Computed values

crystal	functional	remark	EWF [eV]
AgMn in contact with amorphous HfO2	r2SCAN meta-GGA	a learned potential made the glass; this method failed a lab check: effective work function on HfO₂	3.948
PbPt on amorphous HfSiO4	r2SCAN meta-GGA	a learned potential made the glass; this method failed a lab check: effective work function on HfO₂	4.384
largely disordered Y3Mo in contact with amorphous Al2O3	r2SCAN meta-GGA	a learned potential made the glass; this method failed its lab check	3.059
largely disordered TaY in contact with amorphous Al2O3, with 7 interfacial O atoms per nm²	r2SCAN meta-GGA	a learned potential made the glass; this method failed its lab check	3.115
crystalline MoZrC2 on amorphous Al2O3	r2SCAN meta-GGA	a learned potential made the glass; this method failed its lab check	3.816
crystalline IrRu in contact with amorphous HfO2, with 7 interfacial O atoms per nm²	r2SCAN meta-GGA	a learned potential made the glass; this method failed its lab check	5.754
HfPd in contact with amorphous ZrO2	r2SCAN meta-GGA	a learned potential made the glass; this method failed a lab check: effective work function on HfO₂	3.779
Nb3Hf in contact with amorphous HfO2	r2SCAN meta-GGA	a learned potential made the glass; this method failed a lab check: effective work function on HfO₂	3.700
largely disordered AlZr on amorphous Al2O3 with 7 O/nm² between them	r2SCAN meta-GGA	a learned potential made the glass; this method failed its lab check	3.685
largely disordered BaRu in contact with amorphous ZrO2, with 7 interfacial O atoms per nm²	r2SCAN meta-GGA	a learned potential made the glass; this method failed its lab check	3.477
crystalline Al3Tc in contact with amorphous ZrO2, with 2 interfacial O atoms per nm²	r2SCAN meta-GGA	a learned potential made the glass; this method failed its lab check	3.738
crystalline Nb3MoC4 on amorphous Al2O3 with 7 O/nm² between them	r2SCAN meta-GGA	a learned potential made the glass; this method failed its lab check	4.810